Within PBEsol (partly with r2SCAN force constants) + T-matrix and Boltzmann transport, interstitial nickel in cubic InP in F-43m (1 × 10²⁰ cm⁻³ defects in the +1 charge state, 1 unpaired electron each, at 300 K in the relaxation time approximation, excluding scattering by free carriers) (remark: the same calculation in r2SCAN missed its lab check on dopants that give free carriers; the defect's scattering is probably a little low; leaves out scattering by the defect's spin or reorientation; from a small supercell, whose images affect the defect strongly; sensitive to a small gap between the defect's levels) is found to have a phonon frequency at 50% cumulative lattice thermal conductivity of 0.95 THz and a cutoff phonon mean free path for 50% accumulation of κ_lat of 460 nm. Interstitial platinum in zinc-blende AsGa in F-43m (charge state 0, defect concentration 1×10²⁰ cm⁻³, T = 300 K, within the RTA) was studied in HSE06 (partly with r2SCAN force constants) + T-matrix and Boltzmann transport (remark: the same calculation in r2SCAN missed its lab check; rough, as an atom is too loosely held to be harmonic), where its phonon frequency at 50% cumulative lattice thermal conductivity equals 2.0 THz and its cutoff phonon mean free path for 50% accumulation of κ_lat equals 63 nm. Within PBEsol (partly with r2SCAN force constants) + T-matrix and Boltzmann transport, an arsenic-for-zinc substitution in zinc-blende SeZn in F-43m (BTE-RTA, T = 300 K, q = +1, n_def = 1e20 cm⁻³, carrier-phonon scattering not included) (remark: the same calculation in r2SCAN missed its lab check on dopants that give free carriers; the defect's scattering is probably a little low; from a small supercell, whose images affect the defect strongly) is found to have a phonon frequency at 50% cumulative lattice thermal conductivity of 1.2 THz and a cutoff phonon mean free path for 50% accumulation of κ_lat of 75 nm. Within r2SCAN + T-matrix and Boltzmann transport, an aluminum-for-carbon substitution in 4H-CSi (4H polytype, Al on the hexagonal C site and relaxed off it, resembling an interstitial next to a vacancy, q = +3, 2 unpaired electrons, carrier scattering excluded, 1e20 defects/cm³, T = 300 K, relaxation-time approximation) (remark: this method missed its lab check on dopants that give free carriers; the defect's scattering is probably a little low; leaves out scattering by the defect's spin or reorientation) is found to have a phonon frequency at 50% cumulative lattice thermal conductivity of 2.4 THz and a cutoff phonon mean free path for 50% accumulation of κ_lat of 1800 nm.